Computed values

PET-OMat-S (machine-learned potential) run on Ta3Nb2C5 in R-3m, +2% uniaxial strain along [11-20], other dimensions held finished: energy relative to the unstrained structure = 6.937 meV/atom, stress along the uniaxial loading direction (positive for tension) = 9.583 GPa
bond-order (force field) run on trigonal ordered CdSe0.75Te0.25 in #156, under biaxial strain of +2.4% in the (0001) plane finished: energy relative to the unstrained structure = 8.397 meV/atom, mean in-plane normal stress in the tension-positive convention = 1.887 GPa
PBE+D4 run on tetragonal SrCu2O2 (strontium copper oxide) in #141, (110) biaxial strain, ε_∥ = +2%, ε_⊥ = 0 finished: energy relative to the unstrained structure = 7.452 meV/atom, mean in-plane normal stress in the tension-positive convention = 3.785 GPa
MACE-MPA-0 (machine-learned potential) run on antiperovskite ZnCNi3, under biaxial strain of +1% in the (001) plane finished: energy relative to the unstrained structure = 2.290 meV/atom, mean in-plane normal stress in the tension-positive convention = 3.404 GPa
SevenNet-l3i5 (machine-learned potential) run on tetragonal Co2ZrSi2 (cobalt zirconium silicide) in #139, under biaxial strain of -2% in the (110) plane finished: energy relative to the unstrained structure = 10.96 meV/atom, mean in-plane normal stress in the tension-positive convention = -6.568 GPa
PET-OMat-S+D3(BJ) (machine-learned potential) run on CuTaS3 in Pnma, -1.2% biaxial strain in the (001) plane finished: energy relative to the unstrained structure = 2.065 meV/atom, mean in-plane normal stress in the tension-positive convention = -1.489 GPa
GFN1-xTB (tight binding) run on hexagonal ordered In0.25Ga0.75N in #186, +3.38% [1-100]/[0001] shear strain finished: energy relative to the unstrained structure = 1.736 meV/atom, τ = 1.190 GPa
PET-OMAD-S+D3(BJ) (machine-learned potential) run on GaAl2Sb3 in P3m1, +0.8% biaxial strain in the (10-10) plane finished: energy relative to the unstrained structure = 1.168 meV/atom, mean in-plane normal stress in the tension-positive convention = 0.834 GPa
PET-OMat-S (machine-learned potential) run on monoclinic InGaO3, under biaxial strain of +4.5% in the (010) plane finished: energy relative to the unstrained structure = 37.52 meV/atom, mean in-plane normal stress in the tension-positive convention = 9.818 GPa
PBE+D3(BJ) run on orthorhombic diantimony trisulfide (Sb2S3) in #62, +1.5% [010] uniaxial strain finished: energy relative to the unstrained structure = 1.282 meV/atom, stress along the uniaxial loading direction (positive for tension) = 1.161 GPa
PET-OMat-S (machine-learned potential) run on rhombohedral V3MoO6 (vanadium molybdenum oxide) in #146, +2.4% strain along [0001], no Poisson relaxation (remark: doubtful: it relaxed to a cell whose proportions differ from the given one's by over 8%) finished: energy relative to the unstrained structure = 4.972 meV/atom, stress along the uniaxial loading direction (positive for tension) = 5.914 GPa
DFT-PBEsol run on monoclinic Ba2LaNbO6 (barium lanthanum niobium oxide) in #12, under biaxial strain of -3% in the (100) plane finished: energy relative to the unstrained structure = 26.31 meV/atom, mean in-plane normal stress in the tension-positive convention = -8.865 GPa
DFT (LDA) run on PdNiSi2 in Pmn21, +1% uniaxial strain along [001] finished: energy relative to the unstrained structure = 0.675 meV/atom, stress along the uniaxial loading direction (positive for tension) = 1.568 GPa
DFT-PBEsol run on monoclinic ordered ZnGe0.5Si0.5N2 in #7, (001) biaxial strain, ε_∥ = +2.25%, ε_⊥ = 0 (remark: doubtful) finished: energy relative to the unstrained structure = 14.90 meV/atom
WC run on tetragonal ordered Mg0.5Zn0.5O in #123, under biaxial strain of +3% in the (001) plane finished: energy relative to the unstrained structure = 12.99 meV/atom, mean in-plane normal stress in the tension-positive convention = 6.929 GPa
PET-MAD-S 1.6 (machine-learned potential) run on HfTaMoC3 in P-3m1, -2.25% uniaxial strain along [11-20] finished: energy relative to the unstrained structure = 5.778 meV/atom, stress along the uniaxial loading direction (positive for tension) = -7.346 GPa